First-principles data

crystal	space group	system	method	remark	result
Zr3Ti3Pb2	P-6m2, No. 187	-	DFT (r2SCAN)	-	average volume per atom 20.8 A^3/atom
Nb2Mn	P-3m1, No. 164	-	hybrid DFT (HSE06)	-	computed band gap 0.00 eV
ScTiGeN	P-3m1, No. 164	-	hybrid DFT (HSE06)	-	compression modulus 149 GPa
TlAsP2S6	P21, No. 4	-	hybrid DFT (HSE06)	-	formation enthalpy -0.29 eV/atom
HgZn3Se4	P-4m2, No. 115	-	DFT (r2SCAN)	-	orientationally averaged effective hole mass (harmonic average) 0.223 m_0; modulus of rigidity (Hill average) 24.62 GPa; Hill-averaged Young's modulus 65.15 GPa; c11 100.8 GPa; c12 30.38 GPa
C8H19AlCl2N2	P21, No. 4	-	HSE06+D3	-	electron band mass 1.04 m_0
VNi3Se4	P-42m, No. 111	-	hybrid DFT (HSE06)	doubtful: it includes the strain energy of another functional's geometry	energy relative to the ordered P-43m structure 112.3 meV per atom
AgGe2Te3	C2/m, No. 12	chemically ordered, C2/m	DFT (r2SCAN)	-	DOS within ~0.4 eV of E_F 0.376 states/eV per atom; energy relative to the ordered Immm structure -0.137 meV per atom
Cu3AgNb4O12	P1, No. 1	at 5 gigapascals	DFT (r2SCAN)	-	unit cell dimension a 5.179 Å; lattice constant b 5.578 Å; unit-cell parameter c 7.669 Å; D_calc 6.479 g/cm3; average nearest-neighbor distance 1.931 Å; minimum first-shell distance around O 1.870 Å
Ti2HfTaC2N2	C2/m	-	DFT (PBEsol)	-	average volume per atom 10.5 A^3/atom
Cs2SiF6 (cesium silicofluoride)	Fm-3m, No. 225	+2% (111) biaxial strain, out-of-plane dimension fixed	hybrid DFT (HSE06)	-	average nearest-neighbor distance 2.043 Å; minimum first-shell distance around Si 1.699 Å; maximum distance from Si to its first-shell neighbors 1.699 Å
W4Cr9	R-3m, No. 166	-0.8% (0001) biaxial strain	hybrid DFT (HSE06)	-	DOS within ~0.4 eV of E_F 0.669 states/eV per atom; strain energy 2.708 meV per atom; mean biaxial stress (tension positive) -4.800 GPa
cubic scandium(III) fluoride	-	uniaxial [110] strain of -2%	DFT (r2SCAN)	-	computed E_g (direct) 7.713 eV
SnGe3C	Imm2, No. 44	-	DFT (r2SCAN)	-	formation enthalpy 0.41 eV/atom
TeAsI	C2/m	-	PET-OMat-S+D3(BJ) (machine-learned potential)	-	frequency of the lowest Γ-point optical mode (negative values denote imaginary frequencies) 37.64 cm^-1
ReWS2Se2	Pm	-	r2SCAN+D3(BJ)	-	average Re-site bond length (6 nearest neighbors) 2.498 Å
SiSn	P63/mmc, No. 194	-	MACE-MPA-0 (machine-learned potential)	-	average volume per atom 23.1 A^3/atom
Ag4SiCSe6	Pm	-	DFT (r2SCAN)	-	absorption edge at α = 10 μm⁻¹ 1.589 eV; 589 nm reflectivity 28.54 %; refractive index n (λ = 589 nm) 3.107; Im(ñ) at 589 nm 0.723; refractive index n (λ = 193 nm) 1.778; Im(ñ) at 193 nm 1.472
Ba2PbTe3	P-3m1, No. 164	-	PET-OMat-S (machine-learned potential)	-	average volume per atom 41.4 A^3/atom
Pd2CoIn	P4/mmm, No. 123	-	hybrid DFT (HSE06)	-	average volume per atom 15.7 A^3/atom
Sc4CdCu2Zn	R-3m	+1.5% biaxial strain in the (0001) plane, other dimensions held	HSEsol+SOC	-	computed band gap 0.00 eV
PtAl	P63/mmc, No. 194	-	hybrid DFT (HSE06)	-	DOS within ~0.2 eV of E_F 0.185 states/eV per atom; average band velocity magnitude at E_F 12.79 10⁵ m/s
Ag2Ga2STe3	P1, No. 1	-	DFT (r2SCAN)	-	unit cell dimension a 6.142 Å; lattice constant b 6.277 Å; unit-cell parameter c 7.235 Å; D_calc 5.688 g/cm3; average nearest-neighbor distance 2.496 Å
BAl2Sb2As	P3m1, No. 156	-	SevenNet-0 (machine-learned potential)	-	formation enthalpy 0.16 eV/atom
NaNbWO6	P-421m	+0.5% biaxial strain in the (001) plane	hybrid DFT (HSE06)	-	computed E_g (direct) 3.915 eV; strain energy 0.457 meV per atom; mean biaxial stress (tension positive) 1.447 GPa
YSc2InN	P4/mmm, No. 123	-	BLYP	-	DOS within ~0.2 eV of E_F 0.513 states/eV per atom
Na4Co7O16	P21	-	PBEsol+SOC	-	maximum atom-resolved spin moment 2.602 μ_B; max. abs. orbital moment on a single atom 0.108 μ_B
PtIrCu2Al6	P3m1	-	DFT (PBEsol)	-	formation enthalpy -0.59 eV/atom
Cd4ZnSe3STe	C2, No. 5	C2 site ordering, fraction of unlike pairs = 40%	DFT (PBEsol)	doubtful: it relaxed to a cell whose proportions differ from the given one's by over 8%	relative energy taking the Imm2 atomic ordering with 40% unlike-species pairs as zero -0.506 meV per atom
NaPb2Fe2N3	C2/c	-	MVS	-	computed band gap 0.00 eV
Rb2TeO4 (rubidium tellurate)	I4/mmm, No. 139	-	DFT (PBEsol)	-	average volume per atom 16.1 A^3/atom
Ba6NiCu	P-31c	-	PET-OMat-S (machine-learned potential)	-	compression modulus 12 GPa